{"compound": "gaseous Sn(allyl)Me3", "system": "name: (allyl)trimethyltin", "method": "G0W0@ωB97X-D3(BJ)//ωB97X-D3(BJ)", "remark": "not checked against measurements", "negative of the energy of occupied level 2 relative to vacuum, counted from the highest, degenerate levels grouped [eV]": 10.1, "negative of the energy of occupied level 3 relative to vacuum, counted from the highest, degenerate levels grouped [eV]": 11.1, "negative of the energy of occupied level 4 relative to vacuum, counted from the highest, degenerate levels grouped [eV]": 12.4, "negative of the energy of occupied level 5 relative to vacuum, counted from the highest, degenerate levels grouped [eV]": 13.2, "negative of the energy of occupied level 6 relative to vacuum, counted from the highest, degenerate levels grouped [eV]": 13.8, "negative of the energy of occupied level 7 relative to vacuum, counted from the highest, degenerate levels grouped [eV]": 14.1}
{"compound": "gaseous Mg(NCO)2", "system": "name: bis(isocyanato)magnesium", "method": "G0W0@ωB97X-D3(BJ)//ωB97X-D3(BJ)", "remark": "not checked against measurements", "negative of the energy of occupied level 2 relative to vacuum, counted from the highest, degenerate levels grouped [eV]": 15.5, "negative of the energy of occupied level 3 relative to vacuum, counted from the highest, degenerate levels grouped [eV]": 15.9, "negative of the energy of occupied level 4 relative to vacuum, counted from the highest, degenerate levels grouped [eV]": 16.4, "negative of the energy of occupied level 5 relative to vacuum, counted from the highest, degenerate levels grouped [eV]": 17.3, "negative of the energy of occupied level 6 relative to vacuum, counted from the highest, degenerate levels grouped [eV]": 17.5, "negative of the energy of occupied level 7 relative to vacuum, counted from the highest, degenerate levels grouped [eV]": 28.3}